Simulation summary

Formula; Space group; Case; Functional; Calculated bandgap energy [eV]
1T-SiTe2; P-3m1; +2.4% biaxial strain parallel to (0001); DFT-r2SCAN; 0.00